First-principles data

Within r²SCAN+U, monoclinic C1 Cr1 K3 O7 P1 (P2<sub>1</sub>/m) is found to have a local magnetic moment on Cr of 3.11 μB. Within r²SCAN+rVV10, monoclinic At1 Cd1 Sb1 (P2<sub>1</sub>/m) is found to have a stiffness coefficient c<sub>11</sub> of 36.2 GPa, a stiffness coefficient c<sub>12</sub> of 4.0 GPa, a stiffness coefficient c<sub>13</sub> of 8.8 GPa, a stiffness coefficient c<sub>22</sub> of 45.2 GPa, a stiffness coefficient c<sub>23</sub> of 13.8 GPa and a stiffness coefficient c<sub>33</sub> of 18.6 GPa.